## gaseous ScI, name: scandium monoiodide
PBE0-D3(BJ)//ωB97X-D3(BJ) results
remark: the singlet is spin-contaminated, so the true gap may differ much; a ground state's spin is unsure
electronic energy difference (singlet minus triplet): 0.13 eV

## gaseous TiEt⁺, triplet, rearranged, cation of: ethyltitanium
B2GP-PLYP-D3(BJ)//ωB97X-D3(BJ) results
remark: the singlet is spin-contaminated, so the true gap is probably about twice this
electronic energy difference (singlet minus triplet): 0.45 eV